According to HSE06, HfLi₃AuHg in P3m1 has a formation enthalpy of -0.25 eV/atom.
At the MACE-MPA-0 (machine-learned potential) level, BaSrPdGa in R3m shows a formation enthalpy of -0.54 eV/atom.
At the MACE-MPA-0 (machine-learned potential) level, HfFe₅B₂ in Immm shows a formation enthalpy of -0.33 eV/atom.
According to r2SCAN+rVV10, Ta₄Mo₃ in C2/m (remark: doubtful: it includes the strain energy of another functional's geometry) has a formation enthalpy of -0.17 eV/atom.
At the PBEsol level, BaPbHfZrO₆ in Cm shows a formation enthalpy of -3.04 eV/atom.
At the r2SCAN level, ordered ZnSn₀.₅Si₀.₅N₂ in Pmn2₁ shows a formation enthalpy of -0.51 eV/atom.
According to PET-OMAD-S (machine-learned potential), SrLaGe₄ in I-4m2 has a formation enthalpy of -0.59 eV/atom.
According to LDA, HfMoCN in P31m (remark: doubtful: it includes the strain energy of another functional's geometry) has a formation enthalpy of -0.73 eV/atom.
According to PET-OMat-S (machine-learned potential), Fe6AlGaSi4 in P6/mmm has a formation enthalpy of -0.32 eV/atom.
At the AM05 level, SrCdNi₆O₈ in Pm-3 (remark: doubtful: it includes the strain energy of another functional's geometry) shows a formation enthalpy of -1.11 eV/atom.
According to PBEsol, Ba₂PdPH in P2₁/m has a formation enthalpy of -0.82 eV/atom.
According to LDA, Cu₂HgSiSSe₃ in Cm has a formation enthalpy of -0.30 eV/atom.
According to PBEsol, Sr₂NiSi₃ in P-62m has a formation enthalpy of -0.53 eV/atom.
According to PBEsol, LaTaSi₃ in P6₃/mmc has a formation enthalpy of -0.67 eV/atom.
According to PET-OMat-S (machine-learned potential), Ni₂Pd₄AgBi in P4/mmm has a formation enthalpy of -0.02 eV/atom.
According to vdW-DF-C09, Ga2PSb in Pmn21 has a formation enthalpy of -0.18 eV/atom.